{"formula": "CuSO₄", "sg": "Cmcm", "xc": "PBE+U", "net magnetic moment μ [μB/atom]": 0.17}
{"formula": "GdY5", "sg": "Pm", "xc": "DFT-r2SCAN", "net magnetic moment μ [μB/atom]": 1.84}
{"formula": "HfVTe₄", "sg": "P2/m", "case": "free-standing 2D crystal, 1-layer", "xc": "DFT-r2SCAN", "net magnetic moment μ [μB/atom]": 0.27}
{"formula": "β-FeB", "sg": "Pnma", "xc": "DFT (LDA)", "net magnetic moment μ [μB/atom]": 0.55, "expt.": "saturation moment per atom 0.56 μB (FeB type, bulk magnetic measurements)"}
{"formula": "L12-ordered Fe₃Pt (111)", "case": "film thickness 4.3 Å", "xc": "DFT-PBE", "net magnetic moment μ [μB/atom]": 2.25}
{"formula": "CoFe (112̄0)", "sg": "R3̄m", "case": "film thickness 5.0 Å", "xc": "DFT-PBEsol", "net magnetic moment μ [μB/atom]": 2.24}
{"formula": "MgCr₂Se₄", "sg": "Fd3̄m", "xc": "LAK", "net magnetic moment μ [μB/atom]": 0.86}
{"formula": "bcc Fe (001)", "sg": "Im3̄m", "case": "film thickness 7.1 Å", "xc": "DFT-PBEsol", "net magnetic moment μ [μB/atom]": 2.69}
{"formula": "CeTe3", "sg": "Cmcm", "case": "sheet, 2 layers", "xc": "PBE+D3(BJ)", "net magnetic moment μ [μB/atom]": 0.18}
{"formula": "DyLaRu6BC3", "sg": "P-6m2", "xc": "r2SCAN+D3(BJ)-ATM", "remark": "doubtful: the cell isn't fully relaxed", "net magnetic moment μ [μB/atom]": 0.46}
{"formula": "MnFeNi₂", "sg": "I4̄m2", "xc": "DFT-PBEsol", "remark": "not the ground state", "net magnetic moment μ [μB/atom]": 1.80}
{"formula": "Ni (110)", "sg": "Fm3̄m", "case": "film thickness 18.4 Å", "xc": "RPBE", "net magnetic moment μ [μB/atom]": 0.66}